DFT results

compound, space group, case, theory, remark, theoretical minimum direct energy gap [eV], lab value
ZnSnO2, "P4mm, No. 99", -, PBE0@PBE, -, 3.142, -
TiSiO4, C2, "+2% biaxial strain in the (010) plane, other dimensions held", PBEsol, -, 3.429, -
ordered Sr0.5Ba0.5HfO3, "P4/mmm, No. 123", +0.8% equibiaxial strain in (110), PBE0@PBE, -, 6.281, -
YLuAl2O6, "P-3m1, No. 164", "+3.6% strain along [0001], no Poisson relaxation", HSE06@PBE, -, 5.521, -
Na2AuP, "Cmcm, No. 63", -, GW (G0W0@PBE), -, 0.578, -
rhombohedral BiFeO3, R3c, at 15 GPa, PBE, -, 0.696, -
CaCl2-type CaBr2, -, "+1% strain along [010], no Poisson relaxation", HSE06@PBE, -, 5.933, -
CSi2O6, "C222, No. 21", at 2 GPa, LDA, -, 5.918, -
ordered Ga0.5Al0.5N, "P3m1, No. 156", "-1.5% biaxial strain parallel to (0001), zero out-of-plane strain", HSE06@PBE, -, 3.886, -
Li3N, "P6/mmm, No. 191", -1.5% equibiaxial strain in (10-10), r2SCAN, -, 1.764, -
ordered MoS0.25Se1.75, "P3m1, No. 156", +0.5% equibiaxial strain in (0001), HSE06@PBE, -, 1.547, -
ordered In2S1.5Se1.5, "P2/m, No. 10", +3% equibiaxial strain in (001), HSE06+D3(BJ)-ATM, -, 0.888, -
rutile HfO2, "P4_2/mnm, No. 136", -, PBE, -, 3.971, HfO2 (phase not stated): smallest direct gap 5.9 eV
Cu2InAlO4, P2/m, -, LDA, -, 1.356, -
KLaTi2O6, "Amm2, No. 38", -, PBEsol, -, 2.127, -
TaNbO5, "Pmc2_1, No. 26", -, PBE0@PBE, -, 5.337, -
ordered In0.5Al0.5N, "P3m1, No. 156", +1% equibiaxial strain in (0001), PBE0, -, 2.627, "In0.5Al0.5N (alloy, wurtzite, P63mc): optical gap 2.56 eV (film, sputtered on sapphire, degenerate n-type 10^20-10^21 cm-3, Burstein-Moss shifted)"
Cd2HgS3, "I-4m2, No. 119", -1% equibiaxial strain in (001), HSE06@PBE, "doubtful: the k-mesh, or the interpolation on it, may be too coarse", 1.386, -
moissanite-6H (SiC), -, starting from P63mc structure 2, HSE06@PBE, -, 4.160, "SiC (3C, F-43m): smallest direct gap 5.8 eV (X5v-X1c critical point transition, assigned with band calculation, reflectivity)"
cubic SrTiO3, "Pm-3m, No. 221", -, HSE06, -, 3.641, smallest direct gap 3.75 eV (cubic perovskite)
bayerite (H3AlO3), -, -1% equibiaxial strain in (100), PBE0@PBE, -, 8.335, -
geikielite (MgTiO3), -, -, TASK, -, 4.462, band gap 3.7 eV (298 K)
ordered MgS0.2Te0.8, "R3m, No. 160", -, HSE06, -, 2.708, -
LiSe2O2Cl, Imm2, on the lattice of LiS2O2Cl, PBE+D3(BJ), -, 0.858, -